Ba3TaAs3O in Pnma by DFT-HSE06 -> calculated band gap 1.64 eV
LiAuSe in Fddd by DFT-r2SCAN -> calculated band gap 1.89 eV
TlAs2O6 in P-31m by DFT-HSE06 -> calculated band gap 2.17 eV
Ba2CmTiO6 in Fm-3m by DFT-HSE06 -> calculated band gap 0.59 eV
Tl2MnScO6 in P1 by DFT-HSE06 -> calculated band gap 1.61 eV
KTl2NpBr6 in P21/c by DFT-HSE06 -> calculated band gap 3.70 eV
AuSnTe3 in P-1 by DFT-HSE06 -> calculated band gap 0.00 eV
SnGeP2 in Ima2 by DFT-HSE06 -> calculated band gap 0.00 eV